DFT results

Compound; Symmetry; Theory; Result
ScHf2Cu4Si4; #71; r²SCAN; "intraband plasma frequency 3.40 eV; root-mean-square Fermi velocity 4.55 ×10⁵ m/s; ρ_0λ product 20.9 ×10⁻¹⁶ Ω m²; minimum unscreened plasma frequency 2.63 eV; maximum plasma energy ħω_p 4.02 eV; resistivity–mean free path product along the best axis 14.0 ×10⁻¹⁶ Ω m²"
La2IrAgZn4; #38; r²SCAN; "V_zz(Ag) 12.8 ×10²¹ V/m²; Ag-site field-gradient asymmetry parameter 0.14"
Li2B2S5; #63; r2SCAN shifted to the HSE06 gap; "n_a(589 nm) 2.35; refractive index n_b at 589 nm 2.13; refractive index n_c at 589 nm 1.87"
NaYCoCl6; P-31c; r2SCAN+U+rVV10 shifted to the HSE06 gap; "n_⊥c (λ = 589 nm) 1.79; refractive index n_c at 589 nm 1.76"